Compound & Space group & Case & Theory & V/N [Å³ per atom] \\
\hline
W3Mo4 & R3m & +1.5% uniaxial strain along [0001] & EAM (force field) & 16 \\
CdHgZn$_{3}$S$_{5}$ & R3m, no. 160 & biaxial ε$_{∥}$ = +0.8%, (0001) plane & Stillinger-Weber (force field) & 22 \\
YTiAl$_{2}$O$_{6}$ & R3, no. 146 & - & MACE-MPA-0 (machine-learned potential) & 10 \\
PtNiSi$_{2}$ & Pm, no. 6 & - & GGA-PBEsol & 13 \\